Computed values

According to rev-vdW-DF2, Al in place of one Si atom 0.3 Å below the Si-terminated C49-TiSi2(021) surface (axes a < c < b) (remark: this method missed its lab check on pure metals; the real surface would probably be partly covered by its own adatoms) has a substitution energy (Al taken from solid Al, Si returned to solid Si) of 0.26 eV and a segregation energy (from the like site 5.1 Å deep, negative if this site is favored) of 0.09 eV.

According to r2SCAN+rVV10 on rescaled rev-vdW-DF2 geometries, the N_Ru defect 4.3 Å beneath the Al-terminated (100) surface of RuAl (N moves off-site on relaxation) (remark: the same calculation in rev-vdW-DF2 missed its lab check on pure metals) has a substitution energy (N taken from gaseous NH3 minus 3/2 H2, Ru returned to solid Ru) of 3.15 eV.